ordered Mg₀.₅Hg₀.₅Te₀.₇₅Se₀.₂₅ [Pm]
functional: PET-OMAD-S (machine-learned potential)
formation energy per atom: -0.54 eV atom⁻¹

(110) Al2 Ni1 Ru2 surface [I4mm], d_slab = 4.2 Å
functional: optB86b-vdW
density of states N(E) averaged over approximately E_F ± 0.2 eV: 1.030 states/eV per atom

TiNiCuAl [F-43m], (110) surface, 4.2 Å film
functional: GGA-PBEsol
work function: 4.48 eV

Nb1 V4 Zr1 [F4̄3m], Ta on the vanadium site (Ta(V)), substitution level 1/16
functional: GGA-PBEsol
ΔE_sub: 0.15 eV